First-principles data

| Formula | Functional | Remark | Electron injection barrier [eV] | Hole injection barrier [eV] |
|---|---|---|---|---|
| Fm-3m Au (110)/R-3m B (11-20) stack, coincidence cell 3 | r²SCAN+rVV10 with HSE06 band edges | this method failed a lab check: a barrier's change between two metals on one substrate | 2.08 | -0.0275 |
| Pbcn Mo2C (010)/P42/mnm TiO2 (110) stack, coincidence cell 2 | r²SCAN+rVV10 with HSE06 band edges | this method failed a lab check: a barrier's change between two metals on one substrate | 0.492 | 2.88 |
| Fm-3m Pt (111)/P2/c ScTaO4 (110) stack | r²SCAN+rVV10 with HSE06 band edges | this method failed a lab check: a barrier's change between two metals on one substrate | 2.54 | 3.25 |
| P63/mmc Co(10-10) on Fm-3m LiCl(100) | r²SCAN+rVV10 with HSE06 band edges | this method failed a lab check: a barrier's change between two metals on one substrate | 3.69 | 4.21 |
| Cmcm YGe (111)/Pna21 ZnCl2 (100) stack | r²SCAN+rVV10 with HSE06 band edges | this method failed a lab check: a barrier's change between two metals on one substrate | 1.53 | 4.04 |
| Rh2Ge on Ge(001) | r²SCAN with HSE06 band edges | - | 0.669 | -0.0163 |
| Hf in contact with SiGe (110) | r²SCAN with HSE06 band edges | - | 0.595 | 0.439 |
| Pnma Pd3B (010)/Pmc21 AlGaN2 (100) [wurtzite (11-20)] stack | r²SCAN+rVV10 with HSE06 band edges | this method failed a lab check: a barrier's change between two metals on one substrate | 2.34 | 2.05 |
| CoSi in contact with BeTe (001) | r²SCAN with HSE06 band edges | this method failed a lab check: a barrier's change between two contacts on one III–V crystal; this method failed a lab check: a barrier's change between two nitrides or other such compounds on Si or Ge | 2.09 | 0.322 |
| P213 RhSi(100) on P21/c HfO2(11-1) | r²SCAN+rVV10 with HSE06 band edges | this method failed a lab check: a barrier's change between two metals on one substrate | 1.69 | 3.98 |
| Fm-3m YP (100)/Fm-3m CaS (100) stack, coincidence cell 2 | r²SCAN+rVV10 with HSE06 band edges | this method failed a lab check: a barrier's change between two metals on one substrate | 1.67 | 1.72 |
| Fm-3m YH2(110) on Im-3 CoSb3(110) | r²SCAN+rVV10 with HSE06 band edges | this method failed a lab check: a barrier's change between two metals on one substrate | 0.710 | 0.0840 |